Calculated properties

Formula, Symmetry, Case, Method, Result
O₈Pd₂PtZn₂, "C2/m, no. 12", -, HSE12, computed lowest direct band-gap energy E_dir 3.065 eV; median ħω of optical transitions 6.382 eV
Li₂MgNa₂Te₄Zn, "Cm, no. 8", +3.6% uniaxial strain along [010], MVS, computed lowest direct band-gap energy E_dir 2.161 eV
Ge₂PbSi₅, "Pmm2, no. 25", "+2.4% uniaxial strain along [001], other dimensions held", HSE, computed lowest direct band-gap energy E_dir 0.820 eV
C14H10N4O4, P-1, at 2 GPa, r2SCAN+D3(BJ)-ATM, computed lowest direct band-gap energy E_dir 2.752 eV